DFT results

With rev-vdW-DF2, we obtain for the surface reaction SiFN(CH3)2_ads → N(CH3)2_ads + SiF_ads at the Si/Ti-terminated (0001) surface of Ti5Si3 (remark: this method missed its lab check; the program warned about an electronic state) an activation energy (E_a) relative to the adsorbed reactant state of 1.33 eV.

With harmonic transition-state theory on RPBE//rev-vdW-DF2, we obtain for the loss of one H atom from adsorbed CH3C(C)C(C)CH3 to the Al/Ru-terminated RuAl(110) surface, leaving CH3C(C)C(C)CH2* and H* a log10(k_f/s⁻¹) at 200 °C of 0.3, a log10(k_f/s⁻¹) at 300 °C of 2.4, a log10(k_f/s⁻¹) at 400 °C of 3.8 and a log10 of the backward rate constant in site⁻¹ s⁻¹ at 300 °C and unit coverages of 6.3.

Calculations on a free-standing (010) film of 6 cation layers cut from polar orthorhombic (Pca21) HfO2 (polar axis c, 2×1 cell, bare, doped with 1 Si for Hf per 53 Å² cell, dopants in the middle layers) with r²SCAN+rVV10 (remark: not checked against measurements) yield an average effective coordination number of Si of 4.0, a mean Si bond distance of 1.682 Å, an average Bader charge on the silicon atoms of 3.21 e and a mean bond-vector change far from the dopant atoms of 0.07 Å.

With optB88-vdW//rev-vdW-DF2, we obtain for the loss of one H atom from adsorbed Hf(NH2)F to the Hf/N-terminated HfN(100) surface, leaving Hf(NH)F* and H* (remark: the same calculation in rev-vdW-DF2 missed its lab check; the barrier may be too low, as DFT didn't follow the whole path) an activation energy (E_a) relative to the adsorbed reactant state of 0.88 eV.

With r²SCAN+rVV10, we obtain for a free-standing (100) film of 6 cation layers cut from polar orthorhombic (Pca21) ZrO2 (polar axis c, 1×2 cell, bare, doped with 1 Ta for Zr and 1 N for O per 51 Å² cell, dopants in the outermost cation layer) (remark: not checked against measurements; the k-mesh can miss a band edge) an ionisation energy at the face closer to the dopants of 7.24 eV, an IP (far surface) of 7.51 eV, a surface electron affinity on the side of the slab closer to the dopants of 3.50 eV, an electron affinity (E_vac − E_C), far face of 3.77 eV and a calculated band gap (counting any surface states) of 3.74 eV.

Calculations on an O vacancy with added F near the interface of amorphous ZrO2 on amorphous Al2O3 (0.1 Å into the amorphous Al2O3 from interface 1) with HSE06 hybrid DFT (remark: one site in one model; a metastable level; the glass itself may hold the carrier; the defect moves or rebonds away from this site; includes a wider rearrangement of the stack; this method missed its lab check) yield a (+2/+1) charge transition level above the VBM of amorphous ZrO2 of 0.41 eV and a (+1/0) charge transition level above the VBM of amorphous ZrO2 of 4.61 eV.

Calculations on hydrogen interstitial defect in amorphous In-Ga-Zn oxide of metal composition In:Ga:Zn = 2:1:1 (Fermi level at the conduction band edge, relative to ½H2) with r2SCAN meta-GGA (remark: a learned potential made the glass; the activation energy is too high, to judge by measurements) yield a std. dev. over samples of the combined lowest formation energy and long-range migration barrier, charge +1 of 0.07 eV.

With r²SCAN+rVV10, we obtain for wurtzite AlN with Sr on 8.33% of the cation sites and Ti on 8.33% of the cation sites (stress-free, one quasi-random Al40Sr4Ti4N48 cell, uniform polarization reversal through the layered hexagonal structure) a transition-state cell volume normalised by the number of cation sites of 21.28 Å3, an axial ratio c/a of the saddle-point configuration of 1.274 and a calculated band gap (at the transition state) of 1.45 eV.

Calculations on a metal–ferroelectric–metal stack (P4mm PbZr0.5Ti0.5O3 (001) film, IrAl (001) electrodes with Ir termination, short-circuited) (17 cation planes thick, ending in PbO, ordered alloy, CsCl-type IrAl strained to fit the film, abrupt single-domain model, planes counted from the interface that the polarization points away from) with r²SCAN+rVV10 (remark: not checked against measurements; the electrode is strained by up to 5.7%) yield a layer-averaged cation Bader charge (cation layer 7) of 1.40 e, a layer-averaged cation Bader charge (cation layer 8) of 2.45 e, a layer-averaged cation Bader charge (cation layer 9) of 1.40 e, a layer-averaged cation Bader charge (cation layer 10) of 2.45 e, a layer-averaged cation Bader charge (cation layer 11) of 1.40 e and a layer-averaged cation Bader charge (cation layer 12) of 2.45 e.

With transition-state theory with Eckart tunneling on PBE0-D3(BJ)//ωB97X-D3(BJ), we obtain for the gas-phase protolysis Ta(CH3)3Cl2 + PH3 → Ta(CH3)2(PH2)Cl2 + CH4 (remark: the same calculation in ωB97M-V missed its lab check on rates) a log10 of the high-pressure-limit rate constant (cm³ molecule⁻¹ s⁻¹) at 100 °C of -25.7, a log10 of the high-pressure-limit rate constant (cm³ molecule⁻¹ s⁻¹) at 200 °C of -23.3, a log10 of the high-pressure-limit rate constant (cm³ molecule⁻¹ s⁻¹) at 300 °C of -21.6 and a log10 of the high-pressure-limit rate constant (cm³ molecule⁻¹ s⁻¹) at 400 °C of -20.4.

With PBE0-D3(BJ)//ωB97X-D3(BJ), we obtain for the gas-phase ion-pair formation e⁻ + NbCl5(py) → NbCl4(py)⁺ + Cl⁻ + e⁻ (py: pyridine) (remark: not checked against measurements) a 0 K thermochemical limit for the reaction of 6.45 eV.

Calculations on the reaction Al(hfac)Cl* → Al(hfac)* + Cl* on Al/Cu-terminated θ-CuAl2(101) (hfac: hexafluoroacetylacetonate) with harmonic transition-state theory on RPBE//rev-vdW-DF2 yield a log10(k_f/s⁻¹) at 200 °C of 7.9, a log10(k_f/s⁻¹) at 300 °C of 8.7, a log10(k_f/s⁻¹) at 400 °C of 9.4 and a log10 of the backward rate constant in site⁻¹ s⁻¹ at 300 °C and unit coverages of 10.9.

With r2SCAN meta-GGA, we obtain for an O atom (bonded to 3 In; 2.62 Å from the defect) at an O vacancy holding one H (charge -1; as H on metal; the missing O was bonded to 3 In and 1 Zn; nearest metals In at 1.8 Å, In at 2.2 Å, Zn at 2.2 Å, In at 2.3 Å and Zn at 3.7 Å) in amorphous 2:1:2 indium-gallium-zinc oxide (remark: such values missed their lab check; a learned potential made the glass; it may ionize in a larger cell; metals trap two of the electrons, and in HSE06 such forms are almost never as stable as charge +1) a nuclear quadrupole coupling constant C_Q of ¹⁷O of 3.65 MHz and an asymmetry parameter η of the electric field gradient tensor of 0.23.

Calculations on a C atom (bonded to 3 H and C; one of 2 alike) of intact adsorbed iPrOH on adsorbate-free Pt(111) (adsorption density 0.94 nm⁻²) with RPBE ΔSCF on r²SCAN+rVV10 geometries yield an E_B(C 1s) (E_F = 0, calibrated to one experimental line) of 284.16 eV.

With DD-r²SCAN, we obtain for Sc_Si–v_C in 4H-carborundum [P63mc] (hk pair with h on the C sublattice and k on the Si sublattice, net magnetic moment 0 μB when the charge is +1 and 1 μB when it is 0) a (+/0) charge transition level above the VBM of 1.63 eV and a (+/0) charge transition level below the CBM of 1.87 eV.

Calculations on a surface O atom (bonded to 2 Hf, and to Ti of the adsorbate; 0.8 Å below the adsorbate-free surface's top heavy atom; one of 2 alike) beside the adsorbed product of the step O-H* + Ti(OiPr)4 → O-Ti(OiPr)3* + iPrOH on hydroxylated m-HfO2(001) at a bridging OH coverage of 7.6 nm⁻² (adsorption density 0.95 nm⁻²) with r²SCAN on r²SCAN+rVV10 geometries (remark: the product may have lower forms) yield a Bader effective charge of oxygen in the ground state of -1.28 e, a Bader charge on O in the core-hole state, including the charge of the hole of -0.79 e and an initial-state O 1s CLS range over like atoms (max − min) of 0.19 eV.

With DFT (PBEsol), we obtain for In randomly substituted for Ru in hexagonal elemental ruthenium [P63/mmc] (defect-to-lattice-site ratio 3.1:100) a shortest In–In distance of 2.74 Å, a shortest In–Ru distance of 2.66 Å and a shortest Ru–Ru distance of 2.51 Å.

With r²SCAN+rVV10, we obtain for (B, La) co-doped layered hexagonal AlN with 4.17% B and 4.17% La on the cation sites, layers held flat (zero stress, one Al44B2La2N48 special quasirandom structure (SQS)) (remark: not checked against measurements) a cell length a of 3.320 Å and a unit-cell dimension along the c axis of 4.250 Å.

With rev-vdW-DF2, we obtain for Mo on one N site 0.8 Å below the N-terminated ε-TaN(10-11) surface (Mo does not stay on-site when relaxed) a height h of Mo above the top atoms of the bare surface of 0.36 Å, an off-center displacement of Mo of 1.28 Å, a shortest d(Mo–N) of 2.16 Å, a shortest d(Mo–Ta) of 2.54 Å, a q_Bader(Mo) of -0.25 e and a Δr_max (host atoms) of 0.19 Å.

With r²SCAN with HSE06 band edges, we obtain for Cd on B's site in Al7BN8 [Cm] (an ordered alloy, in the growth that favours it most, with chemical potentials relative to the elements of 0 eV for Cd and -1.72 eV for B) (remark: the host itself is unstable; the chemical potentials are unsure; not converged with the cell's size; not checked against measurements) a defect formation energy of the 0 charge state for E_F at the valence band edge of 1.19 eV, a defect formation energy of the -1 charge state for E_F at the valence band edge of 2.21 eV, a defect formation energy of the -2 charge state for E_F at the valence band edge of 7.47 eV, a defect formation energy of the -3 charge state for E_F at the valence band edge of 12.63 eV and a midgap formation energy of -0.33 eV.

With DD-PBE0 on HSE06 geometries, we obtain for substitutional technetium on the zinc site in zincite (ZnO) (charge +1, spin 2, about Cs symmetry, nucleus: Zn with 4 O at 1.93 to 2.03 Å, 2.99 Å from the atom with the most spin, mean of 2 alike) a ⁶⁷Zn quadrupolar coupling constant C_Q of 21.9 MHz and a ∫(ρ↑ − ρ↓) dV over the atom's Voronoi cell of 0.006 electrons.

With RPBE//rev-vdW-DF2, we obtain for the reaction Al(CH3)F* → AlF* + CH3* on Rh(100) (remark: no saddle was found on the path) a ΔE_max of the proposed path vs. adsorbed reactant of 0.00 eV.

With ωB97X-D3(BJ), we obtain for the gas-phase oxidative addition Ir(acac)(CO)2 + PH3 → IrH(acac)(PH2)(CO)2 (acac: acetylacetonate) a ΔS_rxn at 298 K and 1 bar of -142.5 J/(mol K) and a zero-point energy correction to the reaction enthalpy of 6.9 kJ mol⁻¹.

With r2SCAN meta-GGA, we obtain for the 19 O atoms (those within 4 Å of the defect) at an O vacancy with one H 3.6 Å away (charge -1; as H on metal; the missing O was bonded to 3 In and 1 Zn; the metals nearest to the vacant site are In at 1.7 Å, In at 2.0 Å, In at 2.3 Å, In at 3.5 Å and In at 3.9 Å) in amorphous In-Ga-Zn oxide (In:Ga:Zn = 10:1:1) (remark: not checked against measurements; a learned potential made the glass; it may ionize in a larger cell; metals trap two of the electrons, and in HSE06 such forms are almost never as stable as charge +1; without the cell's charged background, about 0.2 eV higher per unit of positive charge) an average defect-induced change in the initial-state O 1s binding energy of the same atoms of -0.01 eV.

With PBEsol on r²SCAN geometries, we obtain for an Os_i center in cubic titanium(IV) carbide [Fm-3m] (remark: not checked against measurements) an Os defect formation energy (reference: elemental bulk Os) of 8.67 eV.

With RPBE on r²SCAN geometries, we obtain for one impact of a neutral 50 eV Ar atom on clean (100) surface of Si0.5Ge0.5 with a p(2×2) arrangement of buckled dimers (incident at 55° from the normal, on a line that passes 0.66 Å from Si 3.0 Å below the top and 1.91 Å from Si 1.8 Å below the top, slab at 0 K) (remark: not checked against measurements; not converged with the k-mesh; one trajectory, not a mean) a net energy change of the relaxed slab plus any departed species at rest, relative to the pristine slab and the free projectile of 7.02 eV.

Calculations on an O atom (neighbours Zn at 2.02 Å (which has 4 O), Zn at 2.04 Å (4 O), In at 2.12 Å (5 O), Zn at 2.21 Å (5 O); 2.69 Å from the defect) at an O vacancy (charge +2; the missing O was bonded to 2 In and 1 Zn; nearest metals Zn at 2.1 Å, In at 2.2 Å, In at 2.3 Å, In at 3.3 Å and Zn at 3.5 Å) in amorphous In-Ga-Zn oxide (In:Ga:Zn = 2:1:3) (1 eV broadening, energy scale calibrated to ZnO's measured peak) with LAK with a full core hole on r²SCAN geometries (remark: not checked against measurements; a learned potential made the glass) yield an O K-edge σ_abs at peak 1 of 2 of 1.05 Mb and a σ_abs at O K-edge peak 2 of 2 of 0.57 Mb.

With PBEsol on rescaled r²SCAN geometries, we obtain for the substitutional-interstitial Cu-O pair (Cu on the Al site) in cubic aluminium [Fm-3m] (periodic simulation cell of 108 sites) (remark: not checked against measurements; may not be converged with the k-mesh; only an order of magnitude, with no vibrational entropy) a log10 of the equilibrium association constant K = [XY]/([X][Y]) in dilute solution at 100 °C (pair and free-solute concentrations per host atom) of 1.6.

Calculations on a surface N atom (bonded to H and 2 Si; 0.3 Å below the adsorbate-free surface's top heavy atom) beside reacted AsH3 (split into AsH (on N and Si), H (on Si) and H (on N)) on bare β-Si3N4(0001) (coverage 0.67 per nm²) with HSE06 ΔSCF on r²SCAN+rVV10 geometries (remark: its lab check passed, but had no case like this; the surface is metastable, as it has a lower form; other products may be lower) yield a N 1s binding energy (referenced to the vacuum level of the adsorbate-free surface, calibrated to one measured line) of 403.59 eV and a N 1s binding energy shift relative to the substrate peak of 0.93 eV.

With TASK on r²SCAN geometries, we obtain for the F-43m phase of GaAs with Zr-for-Ga substitution at 6.25% of the Ga positions (doping level 1.4×10²¹ cm⁻³) (periodic dopants in the neutral charge state, lattice vectors of the r2SCAN-relaxed undoped host, spin-orbit effects omitted) (remark: not checked against measurements) an average energy of the next-to-lowest minority-spin Zr d band within the conduction band, from the valence band edge of 4.75 eV, an E_bottom of the second-lowest minority-spin Zr d level in the CB measured from the VBM of 4.06 eV, a second-lowest minority-spin Zr-d level in the conduction band, top edge vs. VBM of 5.18 eV, an occupation of the second-lowest minority-spin Zr d level in the CB of 0.0 % and a Zr-projected weight of the second-lowest minority-spin Zr d level in the conduction band of 33 %.

Calculations on gaseous HgI2 in the saturated vapor over solid HgI2 (layered crystal, I41/amd, 8 formula units in the primitive cell) with rev-vdW-DF2 (remark: this method missed its lab check on differences between like compounds; melting and decomposition are ignored; this functional's sublimation energies depend on the pseudopotentials) yield a mole fraction at the temperature giving a vapor pressure of 1 Torr of 1.

With r²SCAN with HSE06 band edges, we obtain for a Rh_Al center in cubic AlGa7As8 [F-43m] (ordered alloy) (remark: a lower state may be missing) a 0–0 transition energy for hole capture starting from charge state -1 of 0.88 eV, a relaxation energy E_rel (hole capture, initial charge -1) of 0.10 eV, a mean phonon energy E_ph for capture of a hole by the -1 charge state of 24 meV, a lower bound on the Huang–Rhys factor S for hole capture in charge state -1 of 4.2, a crossing-point barrier for nonradiative multiphonon hole capture by the center in charge state -1 of 1.46 eV and an emission linewidth at 300 K for hole capture by the -1 charge state of 0.18 eV.